Calculated properties

Formula; Symmetry; Case; Method; Remark; Result
α-cristobalite SiO2(101) with a single-silanol density of 4.9 nm⁻²; -; "band of the rock of CH3 bonded to Si (the highest in wavenumber of 3 such; 3 modes per cell) at the reacting site before the step O-SiMe3* + AlMe2(OiPr) → O-AlMe(OiPr)* + SiMe4 (earlier: SiMe3(NMe2) binds at O-H and loses NMe2 as HNMe2), 1.6 nm² cell"; r2SCAN+rVV10; -; portion of the band attributable to the stated motion 69 %
the gas-phase protolysis PtF6 + HN(CH3)2 → Pt(N(CH3)2)F5 + HF; -; -; transition-state theory with Eckart tunneling on PBE0-D3(BJ)//ωB97X-D3(BJ); "the same calculation in ωB97M-V missed its lab check on rates; in ωB97M-V at 300 °C it's limited by collisions, so only an upper bound; needs a change of spin, so may be far slower; overstated, as the saddle lies below the reactants; strong spin-orbit coupling is left out"; "log10 of the high-pressure rate constant k_∞ (cm³ molecule⁻¹ s⁻¹) on the triplet potential energy surface at T = 100 °C -9.5; log10 of the high-pressure rate constant k_∞ (cm³ molecule⁻¹ s⁻¹) on the triplet potential energy surface at T = 200 °C -9.4; log10 of the high-pressure rate constant k_∞ (cm³ molecule⁻¹ s⁻¹) on the triplet potential energy surface at T = 300 °C -9.4; log10 of the high-pressure rate constant k_∞ (cm³ molecule⁻¹ s⁻¹) on the triplet potential energy surface at T = 400 °C -9.3"
gas-phase dissociative ionization e⁻ + AsMe2(NEtMe) → AsMe(NEtMe)⁺ + CH3 + 2 e⁻; -; -; CCSD(T)//ωB97X-D3(BJ); not checked against measurements; minimum energy thermochemically required for the reaction at 0 K 8.82 eV
Si; -; tellurium-aluminum pair (Te_Si–Al_Si), charge 0, spin 1/2, about C3v symmetry, nucleus: Al with 3 Si at 2.40 Å and 1 Te at 2.69 Å, part of the defect, 4.27 Å from the atom with the most spin; r2SCAN on HSE06 geometries; "the cell is far too small for this state; the isotropic part lacks core polarization"; "²⁷Al isotropic hyperfine coupling constant 8.63 MHz; ²⁷Al anisotropic hyperfine constant b (A∥ = a + 2b) 1.24 MHz"
amorphous GaZnO_x (Ga/Zn = 1/2); -; "Zn atom (bonded to 5 O; 2.76 Å from the defect) at interstitial H (charge -1; as a hydroxyl; nearest metals Ga at 2.5 Å, Zn at 2.6 Å, Zn at 2.7 Å, Zn at 2.8 Å and Ga at 2.8 Å)"; r2SCAN meta-GGA; "not checked against measurements; a learned potential made the glass; metals trap two of the electrons, and in HSE06 such forms are almost never as stable as charge +1; without the cell's charged background, about 0.2 eV higher per unit of positive charge; with the core hole its sign may differ"; "initial-state Zn 1s core-level binding energy shift relative to the Zn average in the defect-free film 0.12 eV; initial-state Zn 1s core-level binding energy shift relative to the same atom in the defect-free structure -0.07 eV"
a-Si2N2O with coverages of 1.7 nm⁻² for NH2, 3.4 nm⁻² for OH and 3.4 nm⁻² for NH; -; "etch step (*O)Si(OH)3 + H2O(g) → *OH + Si(OH)4(g) (H2O breaking the last Si-O back bond, with a neighbouring group of the surface as the proton's relay; once the site has reacted with 2 H2O), at the Si that starts bonded to O at 1.62, O at 1.63, O at 1.63 and O at 1.68 Å, whose 1.68 Å bond breaks, 1.18 nm² cell"; r2SCAN+rVV10; "its edge-sharing tetrahedra may be unusually reactive; one patch of a glass that a learned potential made; one site of one small amorphous model; the product has a lower form; the surface is metastable, as it has a lower form"; ZPVE term in ΔE_r (sep. reactants → sep. products) -0.05 eV
Ga2O3 (amorphous); -; "Ga atom (bonded to 4 O; 3.09 Å from the defect) at an O vacancy (charge +2; the missing O was bonded to 3 Ga; nearest metals Ga at 2.3 Å, Ga at 2.3 Å, Ga at 2.5 Å, Ga at 3.1 Å and Ga at 3.1 Å)"; HSE06 on r2SCAN geometries; "such values missed their lab check; a learned potential made the glass"; ⁷¹Ga NMR quadrupolar coupling parameter C_Q 13.5 MHz
gas-phase protolysis Si(CH3)2(N(CH3)2)(OH) + H2O → Si(CH3)(N(CH3)2)(OH)2 + CH4; -; -; ωB97M-V//ωB97X-D3(BJ); this method missed its lab check on activation energies; singlet TS enthalpy relative to isolated reactants (T = 298 K) 170.1 kJ/mol
AlNi; Pm-3m; in tension along [210], other stresses relaxed; r2SCAN meta-GGA; "not checked against measurements; approximate; only a few wavevectors were tested"; "soft-phonon-limited theoretical strength (true stress) 22.2 GPa; tensile ε_eng at instability onset 28.3 %"
amorphous In-Zn oxide (In:Zn = 1:1); -; "O atom (neighbours In at 2.14 Å (which has 5 O), In at 2.15 Å (4 O), In at 2.16 Å (4 O); 1.53 Å from the defect) at an O vacancy (charge +2; the missing O was bonded to 4 In; nearest metals In at 1.7 Å, In at 2.5 Å, In at 2.7 Å, In at 2.7 Å and Zn at 3.5 Å), 1 eV broadening, energy scale calibrated to ZnO's measured peak"; r2SCAN with half a core hole; "such values missed their lab check; a learned potential made the glass; the structure isn't a minimum in HSE06"; "oxygen K-edge photoabsorption onset (defined by σ reaching 0.25 Mb) 530.84 eV; intensity-weighted mean energy of the O K-edge absorption (528–548 eV) 537.94 eV; position of the 1st of 3 absorption peaks at the O K edge 532.4 eV; O K-edge absorption peak energy (2nd of 3 peaks) 537.5 eV; O K-edge XANES peak position (peak 3 of 3) 547.1 eV"
4H-SiC; -; oxygen-aluminum pair (O_i–Al_Si), in its lowest form at each charge; r2SCAN meta-GGA; not checked against measurements; "relaxation volume at charge +1, Fermi level at the top of the valence band 12.7 Å³; charge-state +1 relaxation volume, Fermi level pinned to the conduction band edge 13.1 Å³; dE_f/dε_∥ ((001) biaxial strain, tension positive, charge state +1, E_F = E_VBM) -323 meV/%; strain derivative of the defect formation energy for uniaxial stress along [100] (tensile strain positive), charge state +1, E_F at the VBM, minimum over defect orientations -146 meV/%; upper limit over orientations of the formation energy vs. tensile strain slope, uniaxial stress along [100], charge +1, Fermi energy at the valence band edge -95 meV/%"
interstitial F in a non-crystalline In-Ga-Zn mixed oxide (In:Ga:Zn = 2:2:1 by moles of metal); -; at a site where it rests at charge -1 as a fluoride ion, with F bonded to In at 2.19 Å, In at 2.23 Å, In at 2.46 Å, Fermi level at the conduction band minimum, against ½F2; DD-PBE0; "a learned potential made the glass; not checked against measurements; one site in one model"; energy of formation for charge state -1 -3.63 eV